Calculated properties

| Formula | System | Theory | Remark | Initial-state contribution to the Zn 1s binding energy shift from the average over Zn atoms in the defect-free film [eV] | Initial-state Zn 1s core-level shift (CLS) from the same atom's binding energy in the pristine structure [eV] |
|---|---|---|---|---|---|
| reduced-density amorphous InGaZnO4 (ρ = 4.75 g cm⁻³) | Zn atom (bonded to 4 O; 3.26 Å from the defect) at an O vacancy (charge 0; the missing O was bonded to 1 In and 2 Ga; nearest metals Ga at 1.5 Å, In at 1.9 Å, Ga at 2.7 Å, Zn at 3.2 Å and Zn at 3.3 Å) | r2SCAN | not checked against measurements; a learned potential made the glass; with the core hole its sign may differ | -0.01 | -0.09 |